Simulation summary

When the first transition state in the aqueous cleavage of the Y-O bond of YF2(H2O)-OY(OH)2(H2O) (a cluster model of Y2O3) by H3PO4 (3 further explicit waters, etchant at 1 mol/L, a path on which the metal first binds the new group; at this point: Y-O forms) is calculated with ωB97M-V/SMD//B3LYP-D4, the Wiberg index of the scissile Y–O bond to the leaving group is 0.50, the intrinsic atomic orbital (IAO) charge on the Y center is 1.58 e, the intrinsic atomic orbital (IAO) charge of the departing oxygen is -0.82 e and the Wiberg index of the developing Y···O bond is 0.07.
We ran ωB97M-V/SMD//B3LYP-D4 on the second transition state for Y–O bond cleavage in the Y2O3 cluster model YCl2(H2O)-OY(OH)2(H2O) by HF and H3O⁺ in aqueous solution (3 further explicit waters, etchant at 1 mol/L, its parts already together, a path on which the metal first binds the new group; at this point: Y-O breaks) and found that its Wiberg index of the scissile Y–O bond to the leaving group is 0.10.